crystal; case; method; remark; result
amorphous SiO2 with 4.1 OH per 100 Å² of surface; "bis(tert-butylimido)bis(dimethylamido)molybdenum adsorbed on a full inhibitor layer of (dimethylamino)trimethylsilane (bound by SiMe3(NMe2) + H* → SiC3H9* + C2H7N; 2.8 per nm²), less one molecule per cell,, 1.45 nm² cell, gas at 10 Pa"; transition-state theory on HSE06-D3(BJ)//r²SCAN+rVV10; "not checked against measurements; one patch of a glass that a learned potential made; the slab has a lower form; with estimated vibrations"; log10(θ) at adsorption-desorption equilibrium for the intact molecule, 250 °C, reactions ignored -8.6
Cu(111) (clean surface); "MoCl5 adsorbed on a full inhibitor layer of acetylacetone (enol) (bound by Hacac → C5H7O2* + ½ H2; 2.7 per nm²), less one molecule per cell,, 1.48 nm² cell, gas at 10 Pa"; transition-state theory on r²SCAN+rVV10; "not checked against measurements; with estimated vibrations"; log10(θ) at adsorption-desorption equilibrium for the intact molecule, 400 °C, reactions ignored 0.0
clean TiN (100) facet; "(benzene)(1,3-cyclohexadiene)ruthenium adsorbed on a full inhibitor layer of acetic acid (bound by AcOH → C2H3O2* + ½ H2; 5.6 per nm²), less one molecule per cell,, 1.78 nm² cell, gas at 10 Pa"; transition-state theory on rev-vdW-DF2//r²SCAN+rVV10; "not checked against measurements; its electronic state is in doubt; with estimated vibrations"; log10(θ) at adsorption-desorption equilibrium for the intact molecule, 250 °C, reactions ignored -6.3
Ru(0001) (clean surface); "HfI4 adsorbed on a full inhibitor layer of 3-hexyne (bound by hexyne → C6H9* + ½ H2; 3.2 per nm²), 1.57 nm² cell, gas at 10 Pa"; transition-state theory on r²SCAN+rVV10; "not checked against measurements; with estimated vibrations"; log10(θ) at adsorption-desorption equilibrium for the intact molecule, 250 °C, reactions ignored -9.3
bare W(110); "MoCl5 adsorbed on a full inhibitor layer of 1-hexyne (bound by BuCCH → C6H9* + ½ H2; 5.4 per nm²), 1.48 nm² cell, gas at 10 Pa"; transition-state theory on rev-vdW-DF2//r²SCAN+rVV10; "not checked against measurements; the adsorbed precursor is ionized, so this holds only at about one per cell; with estimated vibrations"; log10(θ) at adsorption-desorption equilibrium for the intact molecule, 400 °C, reactions ignored -6.7
amorphous HfO2 with 6.7 OH per 100 Å² of surface; diethyl sulfide adsorbed, 1.19 nm² cell, gas at 10 Pa; transition-state theory on ωB97M-V//r²SCAN+rVV10; "not checked against measurements; one patch of a glass that a learned potential made"; log10(θ) at adsorption-desorption equilibrium for the intact molecule, 250 °C, reactions ignored -1.3
amorphous Si3N4 with 4.3 NH2 and 4.3 NH per nm²; "bis(cyclopentadienyl)ruthenium adsorbed on a full inhibitor layer of acetic acid (bound by AcOH + NH2* → C2H3O2* + NH3; 4.3 per nm²), less one molecule per cell,, 1.16 nm² cell, gas at 10 Pa"; transition-state theory on ωB97M-V//r²SCAN+rVV10; "not checked against measurements; one patch of a glass that a learned potential made; the slab has a lower form; with estimated vibrations"; log10(θ) at adsorption-desorption equilibrium for the intact molecule, 250 °C, reactions ignored -3.7
amorphous Al2O3 with 7.2 OH per 100 Å² of surface; "MoO2Br2 adsorbed on a full inhibitor layer of (dimethylamino)trimethylsilane (bound by SiMe3(NMe2) + H* → SiC3H9* + C2H7N; 2.7 per nm²), less one molecule per cell,, 1.11 nm² cell, gas at 10 Pa"; transition-state theory on r²SCAN+rVV10; "not checked against measurements; one patch of a glass that a learned potential made; the slab has a lower form; with estimated vibrations"; log10(θ) at adsorption-desorption equilibrium for the intact molecule, 400 °C, reactions ignored -2.7